P substituting for Si at the coincidence interface of Si-terminated CoSi2(111) with N-terminated wurtzite AlN(000-1), substituting for Si 2.6 Å from the interface plane, one solute atom per 1.10 nm², matched at 9:13 surface cells, rotated by 13.9°, AlN strained by 0.7% and 0.7% by r2SCAN (remark: not checked against measurements; an idealized interface, with no sites tried inside the AlN) -> energy change on moving the solute from a substitutional site in bulk CoSi2 to the segregation site 0.01 eV